{"compound": "SrMo2O4(AsO4)2", "space_group": "P21/c", "method": "r2SCAN meta-GGA", "cell volume per atom [Å3/atom]": 14.0}
{"compound": "CuAlCr4S8", "space_group": "F-43m", "method": "r2SCAN meta-GGA", "cell volume per atom [Å3/atom]": 17.5}
{"compound": "orthorhombic BaYAgTe2S", "space_group": "Cmcm", "method": "r2SCAN+rVV10", "cell volume per atom [Å3/atom]": 29.0}
{"compound": "CaZn3(CO3)4", "space_group": "R32", "method": "r2SCAN meta-GGA", "cell volume per atom [Å3/atom]": 10.2}
{"compound": "monoclinic Bi2TeO6", "space_group": "P2_1/c", "method": "r2SCAN meta-GGA", "cell volume per atom [Å3/atom]": 16.2}
{"compound": "trigonal AgScTe2", "space_group": "P-3m1", "method": "r2SCAN+rVV10", "cell volume per atom [Å3/atom]": 26.0}
{"compound": "orthorhombic SiSeS", "space_group": "Ima2", "method": "r2SCAN+rVV10", "cell volume per atom [Å3/atom]": 26.4}
{"compound": "monoclinic CuGaTeSe", "space_group": "Cc", "method": "r2SCAN+rVV10", "cell volume per atom [Å3/atom]": 24.1}